DFT results

r2SCAN+rVV10//rev-vdW-DF2 predicts that an adlayer of NO on the Si-terminated (111) surface of C54 TiSi2 (1.36 nm² cell) (remark: not checked against measurements; the surface itself rearranges; at best metastable in rev-vdW-DF2; a structure isn't fully relaxed) has a mean energy of adsorption per adsorbed species at 10.3 nm⁻² (more negative = stronger binding, zero = unbound) of -2.13 eV.